Computed values

compound; case; functional; remark; transition level above valence band of Ge (+1/-1) [eV]
interstitial H near the GeO₂/Ge(110) interface; 0.9 Å inside a-GeO₂ from interface 2, O coordination number 1 (q = +1) and 1 (q = -1); HISS; "one site in one model; includes a wider rearrangement of the stack; the H stays a proton, with its electrons on the stack's own atoms; the same calculation in HSE06 missed its lab check"; 0.74